Computed values

With r2SCAN+D3(BJ), we obtain for Ag replacing Cu (Ag_Cu) in CuC4NH3I in P-1, No. 2 (sublattice concentration 1/4) a substitution energy of 0.1 eV.
With TM, we obtain for Cl replacing S (Cl_S) (site 2 of 4) in MnSb2S4 in P-1, No. 2 (sublattice concentration 1/16) (remark: not the ground state; doubtful: it includes the strain energy of another functional's geometry) a substitution energy of 0.4 eV.